At the r2SCAN+rVV10 level, the reaction Ge-Ge + CH3OH → Ge-OCH3 + H-Ge of one molecule with one Ge-Ge bond in amorphous GeSe (at one 2.6 Å bond picked as typical, with the attacked Ge bonded to 3 Se and 1 Ge, and the leaving Ge to 2 Se and 1 Ge at angles of 94° and 103° to the bond, with the molecule beside it, before it reacts) (remark: a learned potential made the glass) shows a Bader charge of the attacked Ge of 0.66 e, a Bader charge of the leaving Ge of 0.53 e, a Bader charge of the molecule's O of -1.19 e and a Bader charge of the transferred H of 0.58 e.